First-principles data

r2SCAN meta-GGA run on Co1 In6 (P4/mmm), -2% uniaxial strain along [100] finished: volume = 22.9 Å³ per atom